## L10 CuNi
DFT (LDA) results
⟨vF⟩: 2.993 10⁵ m/s

## Cd3Pd in Pm-3m
DFT-PBEsol results
⟨vF⟩: 11.72 10⁵ m/s